DFT results

Calculations on a C atom (bonded to 2 O and C) of intact adsorbed EtCOOH on clean Co(0001) (adsorbed at an areal density of 1.19/nm²) with r²SCAN+rVV10 yield a min. C-O bond distance of 1.25 Å, a maximum C–O bond length of 1.31 Å, a bonded C–C distance of 1.49 Å and a perpendicular height above the outermost heavy atom of the adsorbate-free substrate of 2.9 Å.